[VO$_3$(OH)]²⁻ in aqueous solution, tetrahedral shape, 2S + 1 = 1 by ωB97M-V/SMD//B3LYP-D4 with 12 explicit outer waters -> mean sum of IAO partial charges on the outer water molecules -0.56 e
alpha-quartz SiO2 in P3221, interstitial O next to interstitial O, charge +1, spin 1/2, about C2 symmetry, nucleus: Si with 4 O at 1.59 to 1.64 Å, 2.82 Å from the atom with the most spin, mean of 2 alike by PBEsol on HSE06 geometries (remark: the isotropic part lacks core polarization) -> ²⁹Si isotropic hyperfine coupling constant -1.11 MHz, ²⁹Si anisotropic HFCC A$_{aniso}$ (A∥ = A$_{iso}$ + 2A_aniso) -0.59 MHz
rutile titanium(IV) oxide in P4$_2$/mnm, substitutional carbon on the titanium site, at the chemical-potential limit giving the lowest formation energy, Δμ(C) = -1.89 eV, Δμ(Ti) = -7.76 eV (elemental references) by r2SCAN with HSE06 band edges (remark: not checked against measurements) -> E$_f$(q = +4, E$_F$ = E$_{VBM}$) -1.39 eV, E$_f$(q = +3, E$_F$ = E$_{VBM}$) -0.16 eV, E$_f$(q = 0, E$_F$ = E$_{VBM}$) 1.32 eV, defect formation energy with E$_F$ halfway between the VBM and CBM 1.32 eV
gas-phase dissociative electron attachment e⁻ + InMe2(nBu) → InMe2⁻ + nBu by ωB97M-V//ωB97X-D3(BJ) (remark: not checked against measurements) -> thermochemical threshold E$_{th}$(0 K) 1.35 eV
e + TiCl(NH$_3$) → Cl + Ti(NH$_3$)+ + 2e (dissociative ionization, gas phase) by PBE0-D3(BJ)//ωB97X-D3(BJ) (remark: not checked against measurements; a ground state's spin is unsure) -> thermochemical threshold E$_{th}$(0 K) 10.12 eV
amorphous InGaZnO$_4$ generated with a cooling rate of 270 K/ps, O atom (bonded to 2 In, 1 Ga and 1 Zn at 2.02 to 2.24 Å), quenched sample no. 3, free of defects by HSE06 on r2SCAN geometries (remark: such values missed their lab check; a learned potential made the glass) -> ¹⁷O quadrupole coupling C_Q (eQV_zz/h) -2.59 MHz
organosilicate glass (SiCOH) with one methyl group to each Si (modelled as Si22C22O33H66), reaction Si-O + H2 → Si-H + H-O of one molecule with one Si-O bond, at one 1.63 Å bond picked as typical, with the attacked Si bonded to 3 O and 1 C, and the leaving O to 2 Si at an angle of 133° to the bond by rev-vdW-DF2 on r2SCAN+rVV10 geometries (remark: not checked against measurements; the glass is a bond-switching model) -> E(pre-reaction complex) − E(empty glass) − E(free molecule) 0.13 eV
RuSi in Pm-3m, interstitial Cl, most stable site, Cl next to 2 Si and 4 Ru, Cl taken from HCl with release of H2 by RPBE on rescaled r2SCAN geometries (remark: not checked against measurements; the small cell strains the interstitial, raising its energy) -> energy of solution ΔE$_{sol}$ (ZPE not included) 9.49 eV, ZPE-corrected solution energy (ZPE from r2SCAN) 9.50 eV
gas-phase dissociative electron attachment e⁻ + Ni(MeCp)F → Ni(MeCp) + F⁻ by PBE0-D3(BJ)//ωB97X-D3(BJ) (remark: not checked against measurements) -> thermochemical threshold E$_{th}$(0 K) 2.01 eV
bilayer-stepped 4H-SiC(0001):H surface, reaction H* + H* → H2(g) (recombinative desorption) at two neighbouring atoms of a step's edge (C-H and C-H), periodic surface cell, 2.62 nm² by ωB97M-V//r2SCAN+rVV10 (remark: not checked against measurements) -> reaction energy to the separated products 4.65 eV
adsorbed Al atom on the Ca termination of I4/mmm Al$_4$Ca(001), ideal surface with the energetically preferred termination by PBEsol (remark: the same calculation in r2SCAN missed its lab check on pure metals' adatoms; this ideal face wouldn't be stable in equilibrium) -> migration energy 0.36 eV, activation energy for diffusion (formation + migration), stoichiometric crystal at 300 °C 1.40 eV
polar orthorhombic (Pca21) HfO2 with Nb on 6.25% of the cation sites and N on 3.12% of the anion sites, stress-free, one quasi-random Hf30Nb2O62N2 cell, uniform polarization reversal through the tetragonal structure by r²SCAN (remark: not checked against measurements; the tetragonal structure is distorted) -> switching barrier E$_b$ 72.5 meV per formula unit, end-point energy difference of the switching path (final minus initial) at fixed dopant arrangement -2.1 meV per formula unit, switched charge density along c divided by two (P$_s$) 51.4 μC/cm²
non-crystalline Ga-Zn oxide of metal composition Ga:Zn = 1:1, Zn atom (neighbours O at 1.91, 2.00, 2.06 and 2.09 Å; nearest metal Zn at 2.66 Å; 4.35 Å from the defect) at an O vacancy (charge +1; the missing O was bonded to 2 Ga and 2 Zn; nearest metals Ga at 1.7 Å, Zn at 2.0 Å, Ga at 2.5 Å, Zn at 2.7 Å and Zn at 2.9 Å) by HSE06 on r2SCAN geometries (remark: not checked against measurements; a learned potential made the glass; the isotropic part lacks core polarization; this form is never the stable one in HSE06) -> ⁶⁷Zn isotropic hyperfine parameter A$_{iso}$ 8.5 MHz, smallest-magnitude principal component of the zinc-67 hyperfine interaction 8.3 MHz, ⁶⁷Zn hyperfine principal value (intermediate in magnitude) 8.3 MHz, zinc-67 principal hyperfine parameter A of largest magnitude 9.1 MHz
decomposition of adsorbed Pt(CH$_2$CHCH$_2$)(CH$_2$CCH$_2$) to adsorbed Pt(CH$_2$CHCH$_2$) and adsorbed CH$_2$CCH$_2$ on the Pt(111) surface by rev-vdW-DF2 (remark: this method missed its lab check; the saddle has no imaginary mode on a rigid slab) -> reaction barrier measured from the adsorbed reactant 0.31 eV
the reaction Ta(N(CH3)2)2(NH2)* → Ta(N(CH3)2)2(NH)* + H* on N-terminated ε-TaN(10-11) by rev-vdW-DF2 (remark: this method puts whole depositions too far uphill) -> ΔE$_{rxn}$ (species adsorbed separately) -1.66 eV
a-Al$_2$O$_3$ with a surface OH coverage of 7.2 per nm², reaction HCOOH → O2CH* + H* (by O-H scission), simulation cell cross-section 1.11 nm² by rev-vdW-DF2//r2SCAN+rVV10 (remark: r2SCAN+rVV10 missed its lab check on barriers; one patch of a glass that a learned potential made; the slab has a lower form) -> ΔE‡ relative to the separated reactants -0.97 eV